Computed values

Within DFT (PBEsol), ordered PbZr0.5Ti0.5O3 (space group I4mm) is found to have a crystal density of 8.092 g/cm^3, a ⟨d_NN⟩ of 2.046 angstrom, a unit-cell parameter a of 5.663 angstrom, a c-axis length of 8.313 angstrom and a mean Zr-site bond distance (CN = 6) of 2.105 angstrom. ordered Hf0.5Zr0.5O2 (space group I4_1md) was studied in DFT (PBEsol), where its crystal density equals 8.441 g/cm^3, its ⟨d_NN⟩ equals 2.059 angstrom, its unit-cell parameter a equals 7.134 angstrom and its c-axis length equals 10.32 angstrom. ordered Hg0.5Cd0.5Se (space group P6_3mc) was studied in DFT (PBEsol), where its crystal density equals 6.824 g/cm^3, its ⟨d_NN⟩ equals 2.647 angstrom, its unit-cell parameter a equals 4.329 angstrom, its c-axis length equals 14.12 angstrom and its mean Cd-site bond distance (CN = 4) equals 2.644 angstrom. Within DFT (PBE), AlCs2I6Li (space group P4/mmm) is found to have a crystal density of 4.212 g/cm^3, a ⟨d_NN⟩ of 3.054 angstrom, a unit-cell parameter a of 5.880 angstrom, a c-axis length of 12.10 angstrom and a mean Li-site bond distance (CN = 6) of 3.101 angstrom. FeW3 (space group R-3m) was studied in DFT (PBEsol), where its crystal density equals 17.14 g/cm^3, its ⟨d_NN⟩ equals 2.669 angstrom, its unit-cell parameter a equals 8.739 angstrom, its c-axis length equals 2.669 angstrom and its mean Fe-site bond distance (CN = 8) equals 2.674 angstrom. Within DFT (PBE), BCSi (space group P-6m2) is found to have a crystal density of 2.876 g/cm^3, a ⟨d_NN⟩ of 1.950 angstrom, a unit-cell parameter a of 2.715 angstrom, a c-axis length of 4.604 angstrom and a mean Si-site bond distance (CN = 18) of 2.762 angstrom. BiCsO6Zr2 (space group P4/mmm) was studied in DFT (PBEsol), where its crystal density equals 7.190 g/cm^3, its ⟨d_NN⟩ equals 2.227 angstrom, its unit-cell parameter a equals 4.163 angstrom, its c-axis length equals 8.267 angstrom and its mean Cs-site bond distance (CN = 12) equals 3.094 angstrom. Within DFT (PBEsol), GeW (space group P-6m2) is found to have a crystal density of 13.63 g/cm^3, a ⟨d_NN⟩ of 2.563 angstrom, a unit-cell parameter a of 3.174 angstrom, a c-axis length of 3.583 angstrom and a mean Ge-site bond distance (CN = 6) of 2.563 angstrom.